Calculated properties

Compound & Space group & Case & Functional & Remark & 3D migration energy barrier E$_{m}$ without zero-point correction [eV] & 3D migration energy barrier E$_{m}$ with zero-point correction [eV] \\
\hline
cubic gold & Fm$\bar{3}$m & N$_{\mathrm{i}}$ diffusion & DFT (r2SCAN) & this method missed its lab check on diffusivities & 0.69 & 0.65 \\